We ran DFT-HSE06 on Li7TaO6 (space group R3) and found that its threshold energy for strong absorption (10 per micrometer) is 6.437 eV, its power reflection coefficient at 589 nm is 7.822 %, its refractive index at 589 nm is 1.776, its extinction coefficient at 589 nm is 0.000, its refractive index at 193 nm is 2.593 and its extinction coefficient at 193 nm is 0.121.
When BaCaAl4O8 (space group Pm) (-2.25% biaxial strain in the (100) plane) is calculated with DFT-HSE06, the threshold energy for strong absorption (10 per micrometer) is 7.177 eV, the power reflection coefficient at 589 nm is 7.336 %, the refractive index at 589 nm is 1.743, the extinction coefficient at 589 nm is 0.000, the refractive index at 193 nm is 1.993 and the extinction coefficient at 193 nm is 0.022.
We ran DFT-HSE06 on CaCdO₆SZn (space group No. 146) (remark: doubtful: the cells may differ in a second way, such as a distortion that only some of them made, so their differences needn't come from the stated change) and found that its threshold energy for strong absorption (10 per micrometer) is 5.755 eV.
We ran DFT-r2SCAN on Pb₄SeTe₄Zn (space group No. 139) and found that its threshold energy for strong absorption (10 per micrometer) is 1.464 eV, its power reflection coefficient at 589 nm is 57.06 %, its refractive index at 589 nm is 5.558, its extinction coefficient at 589 nm is 2.961, its refractive index at 193 nm is 1.222 and its extinction coefficient at 193 nm is 1.350.
We ran rev-vdW-DF2 on Al₂MgO₆Sn (space group No. 164) (at p = 4.5 GPa) and found that its threshold energy for strong absorption (10 per micrometer) is 4.773 eV, its power reflection coefficient at 589 nm is 9.491 %, its refractive index at 589 nm is 1.871, its extinction coefficient at 589 nm is 0.160, its refractive index at 193 nm is 2.105 and its extinction coefficient at 193 nm is 0.324.
We ran BEEF-vdW on HgPbTe₄Zn₂ (space group No. 156) and found that its threshold energy for strong absorption (10 per micrometer) is 1.363 eV, its power reflection coefficient at 589 nm is 35.42 %, its refractive index at 589 nm is 3.680, its extinction coefficient at 589 nm is 0.944, its refractive index at 193 nm is 1.171 and its extinction coefficient at 193 nm is 1.937.
We ran DFT-HSE06 on Al₃InN₆Sc₂ (space group No. 1) and found that its threshold energy for strong absorption (10 per micrometer) is 4.613 eV, its power reflection coefficient at 589 nm is 17.16 %, its refractive index at 589 nm is 2.414, its extinction coefficient at 589 nm is 0.000, its refractive index at 193 nm is 2.883 and its extinction coefficient at 193 nm is 1.803.
When AgCNO (space group No. 6) is calculated with DFT-HSE06, the threshold energy for strong absorption (10 per micrometer) is 3.663 eV, the power reflection coefficient at 589 nm is 15.34 %, the refractive index at 589 nm is 2.287, the extinction coefficient at 589 nm is 0.000, the refractive index at 193 nm is 2.254 and the extinction coefficient at 193 nm is 1.349.